[r2SCAN molecular dynamics] monolayer of MoS2 with S replaced by F at 2.9 per nm², recoil ejection of MoF from the surface, MoF (bridging ligands included) given a 11.29 eV kick normal to and out of the surface, 3 Mo-S, 2 Mo-F and 1 F-Mo bonds to the surface, Mo lying 1.51 Å below the top atom, 1.40 nm² lateral cell, 0 K, one MD run, desorbing fragment = kicked atoms with retained ligands, minus any that broke loose: magnetization inside the outgoing fragment's atomic spheres at 133.88 fs = 3.50 μB, magnetization inside the outgoing fragment's atomic spheres at 164.79 fs = 3.18 μB, magnetization inside the outgoing fragment's atomic spheres at 193.4 fs = 3.47 μB, magnetization inside the outgoing fragment's atomic spheres at 231.2 fs = 3.19 μB, magnetization inside the outgoing fragment's atomic spheres at 267.16 fs = 3.35 μB
[RPBE on r2SCAN geometries] V2N (P-31m), Si on N's site, the lowest of the inequivalent sites (remark: not checked against measurements): E_sol(Si) vs. bulk Si and N2 = 4.78 eV
[HSE06 on r2SCAN geometries] amorphous In-Ga-Zn oxide (In:Ga:Zn = 1:2:1), Zn atom (bonded to 5 O at 1.88 to 2.36 Å), defect-free, quenched sample 7 (remark: such values missed their lab check; a learned potential made the glass): nuclear quadrupole coupling constant C_Q of ⁶⁷Zn = -22.9 MHz
[DFT (r2SCAN)] TaN (P-62m), He trapped at a vacancy of N, He next to 3 Ta and 1 N: closest He-Ta contact = 1.77 Å, closest He-N contact = 1.94 Å, He–vacancy distance (vacancy on the nearest ideal N site) = 1.11 Å
[optB88-vdW//rev-vdW-DF2] reaction Al(CH3CH(CH2)CH3)(acac)* → Al(acac)* + CH3CH(CH2)CH3* on Al-terminated Ni2Al3(10-11), acac: acetylacetonate (remark: this method puts whole depositions too far uphill): surface reaction energy ΔE, each adsorbate in its own cell = 0.36 eV
[DFT-LDA] antipolar o-ZrO2 (Pbca) with 6.25% of cation sites occupied by Al and 6.25% by Ta, in-plane lattice fixed to the polar phase's (001) plane at -2% biaxial strain, most stable orientation of this phase, one Zr28Al2Ta2O64 special quasirandom structure (remark: not checked against measurements): ΔE vs. polar Pca21 film = -16.8 meV per formula unit
[transition-state theory on r2SCAN+rVV10] amorphous hydrogenated silicon with 10 at.% hydrogen content (simulated as H12Si108), reaction Si-Si + CH3OH → Si-OCH3 + H-Si of one molecule with one Si-Si bond, representative site, Si–Si bond 2.29 Å, attacked Si bound to 2 H and 2 Si, leaving Si bound to 4 Si at 101°, 103° and 132° to the bond (remark: not checked against measurements; a learned potential made the glass; other bonds change too; some cells of the glass have a lower form; the highest of 2 saddles; the attacked bond doesn't fully break; a higher saddle may lie on the way; no tunnelling or back reaction): log10 of the reaction rate per bond in s⁻¹ at 400 °C, in equilibrium with the gas at 1 bar = -15.3, log10 of the reaction rate per bond in s⁻¹ at 900 °C, in equilibrium with the gas at 1 bar = -6.9
[HSE06 ΔSCF] HfO2/SiO2 on Si0.75Ge0.25(001) strained to Si, O atom (bonded to 2 Si at 1.61 to 1.63 Å with an angle of 143°; 4.8 Å from the defect's centre; 1.1 Å into the amorphous SiO2 from the Si0.75Ge0.25/SiO2 interface at the channel's upper face) at a Si vacancy with added 3 H (charge 0; spin moment 1 μB; 2.9 Å into the Si0.75Ge0.25 from the Si0.75Ge0.25/SiO2 interface at the channel's upper face) in a stack (remark: atoms' shifts narrowly missed their lab check; one small model of the interface; the alloy is an ordered stand-in; the mean of any spin-split line): change in the same atom's O 1s binding energy on introducing the defect = 0.03 eV
[optB88-vdW//rev-vdW-DF2] CH3OH adsorbed on Rh(211) precovered with 1.7 hfac per nm², 1.78 nm² cell, hfac: hexafluoroacetylacetonate (remark: the same calculation in rev-vdW-DF2 missed its lab check on clean surfaces; the layer has a lower arrangement that the search missed; the search may have missed a lower arrangement of the layer): E_ads (negative if bound) = -1.31 eV
[PBEsol on r2SCAN+rVV10 geometries] Ce-for-Hf substitution at the (010)-plane 180° ferroelectric domain wall in o-phase (Pca2_1) Hf0.5Zr0.5O2, same tetragonal pattern in both domains, no polar-layer offset, cation species alternating by plane along [001], defect charge 0, site (0, 0, 0) of the nonpolar parent cell, wall area per defect 53 Å² (remark: not checked against measurements): energy difference between the two domains (absolute value) = 0.000 eV
[B3LYP-D4/C-PCM] third intermediate (INT3) of Si–O bond cleavage by the F⁻ anion in water, SiF3–OSi(OH)3 SiO2 model cluster, 6 further explicit waters, etchant at 1 mol/L, associative path; at this point: adduct: Si–O distance to the leaving group = 1.738 Å
[DFT (r2SCAN)] amorphous ternary oxide containing gallium and zinc in a mole ratio of 2 to 1, Zn atom (bonded to 3 O; to 4 O without the defect; 2.69 Å from the defect) at an O vacancy (charge 0; the missing O was bonded to 2 Ga and 1 Zn; nearest metals Ga at 1.2 Å, Ga at 1.5 Å, Zn at 2.7 Å, Ga at 3.5 Å and Zn at 3.6 Å) (remark: such values missed their lab check; a learned potential made the glass; includes a lasting rearrangement of the glass): nuclear quadrupole coupling constant C_Q of ⁶⁷Zn = 49.5 MHz, quadrupole asymmetry parameter η = 0.07
[DD-PBE0 on r2SCAN+rVV10 geometries] rutile TiO2 with 1 Pb for Ti and 2 Ta for Ti in 16 formula units, lowest arrangement found, stress-free, space group P1 (remark: not checked against measurements; the rutile cell can't hold a distortion that may lower it): calculated band-gap energy = 1.6 eV
[harmonic transition-state theory on rev-vdW-DF2] PtF6* + Si(CH3)3* → PtF5* + SiF(CH3)3* on Pt(111) (remark: this method missed its lab check on barriers; the saddle is only one stage's, and another may be higher; DFT didn't follow the whole path): log10(k_rev/s⁻¹) at 300 °C, per site at unit coverages = -5.9
[rev-vdW-DF2] SiHCl3 adsorbate on tetragonal MoSi2(112) (Si termination) precovered with C6H6 at 1.8 nm⁻², surface cell area 1.65 nm²: adsorbate net charge from Bader charge analysis = -0.07 e, work-function difference between the surface with and without the adsorbate = 0.13 eV, highest adsorbate normal-mode frequency (harmonic approximation) = 2226 cm⁻¹
[r2SCAN+rVV10] ordered AlSb0.75As0.25 (P-43m, No. 215), aluminum-site ruthenium (RuAl), ordered alloy (remark: the spin is unsure): number of unpaired electrons (q = +1) = 0.0, number of unpaired electrons (q = 0) = 1, m_loc(Ru), q = 0, PAW-sphere projection = 0.60 μB
[PBEsol ΔSCF on r2SCAN+rVV10 geometries] pristine (110) facet of rutile-type TiO2, C atom (in C5H7O2; bonded to H and 2 C) of reacted acetylacetone (enol) (split into C5H7O2 (on Ti) and H (on O)), at a coverage of 0.87/nm² (remark: other products may be lower): binding energy E_b of the carbon 1s level with respect to the vacuum level of the surface without adsorbates (calibrated to one measured line) = 290.12 eV
[PBEsol on HSE06 geometries] β-Ga2O3, calcium-gallium pair (Ca_{Ga}–Ga_{i}), charge +1, spin 1/2, on the Ga site with 6 O at a mean 2.00 Å, about C1 symmetry, nucleus: Ca with 6 O at 2.16 to 2.30 Å, part of the defect, 5.9 Å from the atom with the most spin (remark: this charge is never the stable one): ⁴³Ca nuclear quadrupole coupling constant = -3.02 MHz, Voronoi spin population of the atom = 0.000 electrons
[DFT (r2SCAN)] amorphous In-Ga-Zn oxide (In:Ga:Zn = 1:3:2), Ga atom (bonded to 4 O; 3.38 Å from the defect) at an O vacancy with one H 2.6 Å away (charge -1; as H on metal; the missing O was bonded to 1 Ga and 3 Zn; the metals nearest to the vacant site are Ga at 1.5 Å, Zn at 1.7 Å, Zn at 1.8 Å, Zn at 3.0 Å and Ga at 3.3 Å) (remark: such values missed their lab check; a learned potential made the glass; metals trap two of the electrons, and in HSE06 such forms are almost never as stable as charge +1): C_Q(⁷¹Ga) = -22.5 MHz, quadrupole asymmetry parameter η = 0.26
[HSE06 on r2SCAN geometries] amorphous InGaZnO4 (cooled at 3 K/ps), O atom (bonded to 2 In and 3 Zn; to 2 In and 2 Zn without the defect; 2.54 Å from the defect) at an O vacancy holding one H (charge -1; as H on metal; the missing O was bonded to 1 In, 1 Ga and 2 Zn; nearest metals Zn at 1.3 Å, Ga at 1.9 Å, Zn at 1.9 Å, In at 2.6 Å and Ga at 3.2 Å) (remark: such values missed their lab check; a learned potential made the glass; it may ionize in a larger cell; metals trap two of the electrons, and in HSE06 such forms are almost never as stable as charge +1): ¹⁷O C_Q = 0.70 MHz
[HSE06 ΔSCF on r2SCAN geometries] baddeleyite (ZrO2), chlorine-yttrium pair (ClO–YZr), charge 0, on the O site with 3 Zr at 2.05 to 2.16 Å, atom: Y with 6 O at 2.17 to 2.35 Å and 1 Cl at 2.69 Å, part of the defect (remark: such values missed their lab check, which had only other elements): Y 3d core-level binding energy shift relative to substitutional Y on the Zr site in charge state -1 = 0.51 eV
[r2SCAN ΔSCF on r2SCAN+rVV10 geometries] clean (110)-oriented InP surface, N atom (in H3N2; bonded to H and N, and to In of the surface) of the adsorbed product of the step N2H4 → NHNH2* + H* (N2H4 dissociates at a bond to H), at a coverage of 0.68/nm² (remark: not checked against measurements; the product may have lower forms): N 1s core-electron binding energy shift (ΔCEBE) relative to N bound to 2 H and N in an isolated N2H4 molecule = -3.29 eV, initial-state N 1s binding energy shift with respect to N bound to 2 H and another N in gaseous N2H4 = 0.10 eV, relaxation contribution to the N 1s chemical shift, referenced to nitrogen bonded to 2 H and one N in the free N2H4 molecule = -3.39 eV
[DFT (PBEsol)] Ge(111), with one H on each top Ge atom, band of the rock of CH3 bonded to Si (the 3rd highest in wavenumber of 3 such; one mode per cell) at the reacting site after the step Ge-H* + SiMe3(NMe2) → Ge-SiMe3* + HNMe2, 1.2 nm² cell (remark: the product may have lower forms): harmonic vibrational frequency = 650 cm⁻¹
[PBEsol (partly with r2SCAN force constants) + T-matrix and Boltzmann transport] beta-Si3N4 (P63/m, No. 176), silicon-site strontium (SrSi), orientationally averaged, -2 charge state, Sr displaced on relaxation into an interstitial–vacancy-like pair, without phonon–carrier scattering (remark: the same calculation in r2SCAN missed its lab check on dopants that give free carriers; the defect's scattering is probably a little low; rough, as it's largely extrapolated to long waves; this method makes the pure crystal's conductivity far too high): lattice thermal conductivity κ_L (300 K, 1e21 defects/cm³) = 17.5 W/mK